Calculated properties

MnSeTe (P21/c)
functional: PET-OMat-S (machine-learned potential)
remark: without LO-TO splitting
highest optical phonon frequency at Γ: 318 cm-1

Al<sub>6</sub>CuRu (P-6m2)
functional: PET-OMat-S (machine-learned potential)
remark: without LO-TO splitting
highest optical phonon frequency at Γ: 371 cm-1